r2SCAN+rVV10 gives the band of the wag of CH2 bonded to C and N (mixed with the umbrella of CH3 bonded to C; 4 modes per cell) at the reacting site after the step O-H* + Hf(NEt2)4 → O-Hf(NEt2)3* + HNEt2 on low-cristobalite SiO₂(101) (single-silanol coverage: 4.9 nm⁻²) (1.6 nm² cell) (remark: not checked against measurements; the product may have lower forms) an infrared intensity (per cell, field normal to the surface) of 19 km/mol.
DFT-PBEsol predicts that the band of the N-H stretch of hydrogen-bonded NH2 bonded to Hf and Si (the higher in wavenumber of 2 such; one mode per cell) at the reacting site before the step N-H* + N-Hf(NH2)3* → (N)2Hf(NH2)2* + NH3 (earlier: HfCl4 binds at N-H and loses Cl as HCl, then NH3 replaces the grafted group's Cl with NH2, releasing HCl (three times)) on NH₂/NH-terminated β-Si₃N₄(0001) (6.0 NH₂ nm⁻², 6.0 NH nm⁻²) (1.5 nm² cell) (remark: not checked against measurements) has an infrared intensity (per cell, field normal to the surface) of 17 km/mol.
r2SCAN+rVV10 predicts that the band of the skeletal bend at CH bonded to two C and Ru (mixed with the bend of CH bonded to two C and Ru; the highest in wavenumber of 4 such; 2 modes per cell) at the reacting site after the step RuCp2 → C10H9Ru* + H* (RuCp2 dissociates at a C-H bond of a ring) on clean Ru(0001) (1.0 nm² cell) (remark: not checked against measurements; the product may have lower forms) has an infrared intensity (per cell, field normal to the surface) of 0.1 km/mol.
r2SCAN+rVV10 predicts that the band of the wag of CH2 bonded to two Ir (one mode per cell) at the reacting site after the step Me* → CH2* + H* (earlier: Me is adsorbed alone) on clean Ir(111) (1.0 nm² cell) (remark: not checked against measurements; other bonds also changed, which the equation doesn't show; the product may have lower forms) has an infrared intensity (per cell, field normal to the surface) of 0.0 km/mol.
r2SCAN+rVV10 gives the band of the bend of OH bonded to Ga and In (mixed with the Mo-O stretch of O bonded to Ga and Mo; the 2nd highest in wavenumber of 3 such; one mode per cell) at the reacting site after the step O-H* + MoO2Cl2 → O-MoO2Cl* + HCl on amorphous InGaZnO₄ with 6.9 OH/nm² (1.2 nm² cell) (remark: not checked against measurements; one small patch, and a learned potential made the glass; the product may have lower forms) an infrared intensity (per cell, field normal to the surface) of 0.2 km/mol.
DFT-PBEsol predicts that the band of the symmetric Si-C stretch of CH bonded to three Si (mixed with the Si-P stretch of PH2 bonded to Si; one mode per cell) at the reacting site after the step PH3(g) → PH2* + H* (at the two atoms of one dimer (bare Si and bare C)) on clean Si(001)-2×1 (2.4 nm² cell) (remark: not checked against measurements; the product may have lower forms; less sure, as it couples to atoms that were held) has an infrared intensity (per cell, field normal to the surface) of 4.8 km/mol.
DFT-PBEsol predicts that the band of the bend of OH bonded to two Hf (the highest in wavenumber of 4 such; one mode per cell) at the reacting site after the step O-HfCl3* + H2O → O-HfCl2(OH)* + HCl (earlier: HfCl4 binds at O-H and loses Cl as HCl) on hydroxylated m-HfO₂(-111) with 2.3 terminal and 2.3 bridging OH groups per nm² (1.3 nm² cell) (remark: not checked against measurements; the product may have lower forms; rough, from few k-points) has an infrared intensity (per cell, summed over both in-plane directions) of 130 km/mol.